Within HSE12, CaLaSi2 in Amm2 is found to have a density of states within about 0.2 eV of the Fermi level of 0.480 states/eV per atom and a mean Fermi velocity of 3.806 10⁵ m/s. TiNb2Si6 in C222 was studied in PBEsol, where its density of states within about 0.2 eV of the Fermi level equals 0.256 states/eV per atom, its shear modulus (Hill average) equals 142.5 GPa, its Young's modulus (Hill average) equals 336.9 GPa, its Poisson's ratio (Hill average) equals 0.182, its longitudinal speed of sound in a polycrystal equals 8.377 km/s and its transverse speed of sound in a polycrystal equals 5.222 km/s. cubic Ga1 Sc3 in No. 221 was studied in mBEEF, where its density of states within about 0.2 eV of the Fermi level equals 1.701 states/eV per atom and its mean Fermi velocity equals 1.947 10⁵ m/s. Within LAK, hexagonal Ni2 Sb1 Sn1 in No. 187 (-1.2% equibiaxial strain in (0001)) is found to have a density of states within about 0.2 eV of the Fermi level of 0.493 states/eV per atom, a mean Fermi velocity of 6.484 10⁵ m/s, an energy relative to the unstrained cell of 2.819 meV/atom and a mean in-plane stress, positive in tension of -2.069 GPa. Sr2Au3Ge in R-3m (+1.5% biaxial strain in the (0001) plane) was studied in r²SCAN-L, where its density of states within about 0.2 eV of the Fermi level equals 0.408 states/eV per atom and its mean in-plane stress, positive in tension equals 1.470 GPa. trigonal C3 Ta1 Ti1 W1 in No. 156 was studied in r²SCAN+SOC, where its density of states within about 0.2 eV of the Fermi level equals 0.350 states/eV per atom. tetragonal Ni1 Pd2 Ta1 in No. 123 was studied in r²SCAN+SOC, where its density of states within about 0.2 eV of the Fermi level equals 1.177 states/eV per atom, its largest spin moment on one atom equals 0.299 μB and its largest orbital moment on one atom, in size equals 0.087 μB. Within PBEsol, trigonal Mg1 Mn2 P2 in No. 164 is found to have a density of states within about 0.2 eV of the Fermi level of 0.689 states/eV per atom, a spin polarisation near the Fermi level of -35.26 %, a shear modulus (Hill average) of 41.10 GPa, a Young's modulus (Hill average) of 109.9 GPa, an elastic constant C11 of 202.5 GPa and an elastic constant C12 of 138.2 GPa. Within BEEF-vdW, cubic Sc1 Zn3 in No. 225 is found to have a density of states within about 0.2 eV of the Fermi level of 0.336 states/eV per atom and a mean Fermi velocity of 7.251 10⁵ m/s. Within r²SCAN+SOC, rhombohedral As1 Ga1 Ge1 in No. 166 (lattice parameters set to GaGeSb values) is found to have a density of states within about 0.2 eV of the Fermi level of 0.035 states/eV per atom. Within PBEsol, Ti2Ru3RhAl2 in I-4m2 is found to have a density of states within about 0.2 eV of the Fermi level of 0.490 states/eV per atom, a shear modulus (Hill average) of 109.5 GPa, a Young's modulus (Hill average) of 283.1 GPa, an elastic constant C11 of 369.5 GPa, an elastic constant C12 of 161.4 GPa and an elastic constant C13 of 150.8 GPa. Within HSE06, trigonal C4 Ta1 V2 W1 in No. 156 is found to have a density of states within about 0.2 eV of the Fermi level of 0.582 states/eV per atom.